Formula, Space group, Functional, Remark, Formation energy referenced to the Pm-3m phases of RhAl and PtAl [meV atom⁻¹]
Pt3RhAl4, "Im-3m, #229", r²SCAN, doubtful: the cell and its end members may not have kept one structure, 17.13
PtRh3Al4, "Im-3m, #229", SCAN, doubtful: the cell and its end members may not have kept one structure, 12.63